BaCaMgP2 (Cmc21), (130) surface | r²SCAN+rVV10 | IP 3.11 eV